According to transition-state theory on optB88-vdW//r²SCAN+rVV10, the reaction O-H* + BuCCH → O-(BuCCH·H)* (BuCCH = 1-hexyne) on amorphous SiO₂ with 4.1 OH per 100 Å² of surface (1.45 nm² cell, gas at 10 Pa) (remark: r2SCAN+rVV10 missed its lab check on sticking probabilities; one patch of a glass that a learned potential made; the slab has a lower form) has a log10 of the net rate per site in s⁻¹, ignoring competing reactions (150 °C) of -4.6, a log10 of the net rate per site in s⁻¹, ignoring competing reactions (250 °C) of -3.9, a log10 of the net rate per site in s⁻¹, ignoring competing reactions (350 °C) of -3.5 and a log10 of the net rate per site in s⁻¹, ignoring competing reactions (450 °C) of -3.3.

At the DFT-LDA level, BaZrO₃ in its perovskite form ((111) film at -2% biaxial strain, space group P-1, pseudocubic axes a ≤ b ≤ c) (remark: the same calculation in PBEsol on the r2SCAN+rVV10 structure missed its lab check) shows an optical permittivity along a of 4.92, an optical permittivity along b of 4.96 and an optical permittivity along c of 4.98.

At the r²SCAN+rVV10 level, the reaction Hf(NMe2)4 → Hf(NMe2)3* + NMe2* (dissociative adsorption) on bare MgO film surface, (100) orientation (1.41 nm² cell) shows a zero-point correction to the adsorption energy before reaction of -0.03 eV.

According to HSE06 hybrid DFT, the As(O) defect in wurtzite beryllia (charge -1) has an on-site force constant of As (softest direction) of 29.8 eV/Å², an on-site force constant of As (intermediate direction) of 29.8 eV/Å² and an on-site force constant of As (stiffest direction) of 29.9 eV/Å².

At the transition-state theory on HSE06-D3(BJ)//r²SCAN+rVV10 level, the reaction InMe3 → InMe2* + Me* (InMe3 = trimethylindium) on amorphous Al₂O₃ with 7.2 OH per 100 Å² of surface (1.11 nm² cell, gas at 10 Pa) (remark: r2SCAN+rVV10 missed its lab check on sticking probabilities; includes a surface proton's move; one patch of a glass that a learned potential made; the product can fall back, so it assumes a further step that takes 1 s; the slab has a lower form; with estimated vibrations) shows a log10 of the net rate per site in s⁻¹, ignoring competing reactions (150 °C) of -1.1, a log10 of the net rate per site in s⁻¹, ignoring competing reactions (250 °C) of -3.0, a log10 of the net rate per site in s⁻¹, ignoring competing reactions (350 °C) of -5.0 and a log10 of the net rate per site in s⁻¹, ignoring competing reactions (450 °C) of -6.4.

At the vdW-DF2 level, the SF₆ adsorption complex on clean Mo(110) (coverage 0.89 per nm², reacted: split into S (on Mo) and 6 × F (on Mo), 6 S-F bonds opened) (remark: the same calculation in r2SCAN+rVV10 missed its lab check; other products may be lower) shows a reactive adsorption energy from the gas (negative if exothermic) of -16.58 eV.

At the TASK on r²SCAN+rVV10 geometries level, a wurtzite-phase Al₀.₆₇Sc₀.₃₃N(0001) layer between two aluminum (111) contacts held at the same potential (8 cation planes thick, ordered alloy with zigzag chains of the rarer cation, fcc Al strained to fit the film, abrupt single-domain model, with 1/3 H added for each outermost cation at its top interface, polarized away from the top interface) (remark: the same calculation in HSE06 missed its lab check; an electrode reconstructed) shows an electron barrier (interface that the polarization points away from) of 1.31 eV, an electron barrier (interface that the polarization points toward) of 1.56 eV, a hole barrier (interface that the polarization points away from) of 2.69 eV and a hole barrier (interface that the polarization points toward) of 2.44 eV.

According to harmonic transition-state theory on rev-vdW-DF2, the surface reaction Al(C₂H₅)(ads) + H(ads) → Al(ads) + C₂H₆(ads) on Al/Ni-terminated NiAl(110) (remark: this method missed its lab check on barriers) has a log10 of the forward rate constant in s⁻¹ (200 °C, per site at unit coverages) of -5.0, a log10 of the forward rate constant in s⁻¹ (300 °C, per site at unit coverages) of -1.9, a log10 of the forward rate constant in s⁻¹ (400 °C, per site at unit coverages) of 0.3 and a log10 of the backward rate constant in s⁻¹ (300 °C, per site at unit coverages) of 2.7.